Calculated properties

When KNbO3 in Amm2 (+2.25% shear strain between [001] and [100]) is calculated with r2SCAN, the strain energy is 1.613 meV atom⁻¹ and the shear stress is 1.875 GPa.
When AlInGa4PAs5 in Pmm2 is calculated with PET-MAD-S 1.6 (machine-learned potential), the volume per atom is 23.3 Å³/atom.